Crystal & Symmetry & Theory & Remark & Result \\
\hline
hexagonal ScMn$_6$Si$_6$ & P6/mmm & r2SCAN & - & largest site-resolved magnetic moment 2.20 μB; saturation magnetization 0.00 T; absolute DOS spin polarization at E$_F$ 0.00 %; FM stabilisation energy against the most favourable competing order -11 meV per magnetic atom \\
cubic Fe$_6$CuInN$_2$ & Fm$\bar{3}$m & r2SCAN & the magnetic order is undecided & largest site-resolved magnetic moment 2.33 μB; saturation magnetization 1.48 T; absolute DOS spin polarization at E$_F$ 81 %; FM stabilisation energy against the most favourable competing order 1.6 meV per magnetic atom \\
monoclinic Ti$_3$NbO$_8$ & P2/m & r²SCAN+rVV10 & the magnetic order is undecided & largest site-resolved magnetic moment 0.11 μB; saturation magnetization 0.04 T; absolute DOS spin polarization at E$_F$ 61 %; FM stabilisation energy against the most favourable competing order 1 meV per magnetic atom \\
rhombohedral La$_8$RhIr$_4$ & R$\bar{3}$m & r2SCAN & the magnetic order is undecided & largest site-resolved magnetic moment 0.02 μB; saturation magnetization 0.01 T; absolute DOS spin polarization at E$_F$ 13 % \\
orthorhombic UAl & Cmcm & r2SCAN & - & largest site-resolved magnetic moment 1.70 μB; saturation magnetization 0.00 T; absolute DOS spin polarization at E$_F$ 0.00 %; FM stabilisation energy against the most favourable competing order -5 meV per magnetic atom \\
Sc6MnBi2 & P-62m & r2SCAN & - & largest site-resolved magnetic moment 3.50 μB; saturation magnetization 0.07 T; absolute DOS spin polarization at E$_F$ 14 %; FM stabilisation energy against the most favourable competing order 59 meV per magnetic atom \\
monoclinic Na$_2$CuFeO$_4$ & P2/m & r²SCAN+U & - & largest site-resolved magnetic moment 4.01 μB; saturation magnetization 0.00 T; FM stabilisation energy against the most favourable competing order -2 meV per magnetic atom \\
Ca3VO6 & Cmc21 & r2SCAN & - & largest site-resolved magnetic moment 0.42 μB; saturation magnetization 0.00 T; FM stabilisation energy against the most favourable competing order -20 meV per magnetic atom \\
monoclinic Sr$_4$V$_4$O$_{11}$ & C2 & r2SCAN & - & largest site-resolved magnetic moment 1.40 μB; saturation magnetization 0.00 T; FM stabilisation energy against the most favourable competing order -26 meV per magnetic atom \\
triclinic Zr$_{15}$VO$_{32}$ & P1 & r2SCAN & the magnetic order is undecided & largest site-resolved magnetic moment 0.75 μB; saturation magnetization 0.02 T; FM stabilisation energy against the most favourable competing order 0.0 meV per magnetic atom \\
tetragonal Ti$_2$Mo & I4/mmm & r2SCAN & the magnetic order is undecided & largest site-resolved magnetic moment 0.36 μB; saturation magnetization 0.21 T; absolute DOS spin polarization at E$_F$ 8 %; FM stabilisation energy against the most favourable competing order 3 meV per magnetic atom \\
monoclinic SrCoGe$_2$O$_6$ & C2/c & r²SCAN+U & - & largest site-resolved magnetic moment 2.64 μB; saturation magnetization 0.00 T; FM stabilisation energy against the most favourable competing order -3 meV per magnetic atom \\
FeIr3 & Pm-3m & r2SCAN & - & largest site-resolved magnetic moment 3.21 μB; saturation magnetization 0.00 T; absolute DOS spin polarization at E$_F$ 0.00 %; FM stabilisation energy against the most favourable competing order -53 meV per magnetic atom \\
CrTiSbO6 & P42nm & r²SCAN+U & - & largest site-resolved magnetic moment 2.43 μB; saturation magnetization 0.00 T; FM stabilisation energy against the most favourable competing order -3 meV per magnetic atom \\
tetragonal MgFeGe & P4/nmm & r2SCAN & - & largest site-resolved magnetic moment 2.69 μB; saturation magnetization 0.61 T; absolute DOS spin polarization at E$_F$ 9 %; FM stabilisation energy against the most favourable competing order 6 meV per magnetic atom \\
clinopyroxene LiFeSi$_2$O$_6$ & C2/c & r²SCAN+U & - & largest site-resolved magnetic moment 3.99 μB; saturation magnetization 0.00 T; FM stabilisation energy against the most favourable competing order -7 meV per magnetic atom \\